[PBE] hexagonal TaNbN2 (space group P-6m2, No. 187): wavenumber of the lowest-lying optical phonon at the Brillouin zone centre (negative if imaginary) = 178.0 1/cm